At the PET-OMat-S (machine-learned potential) level, CoNiRhSe4 in Cm shows an energy of formation of -0.3 eV/atom.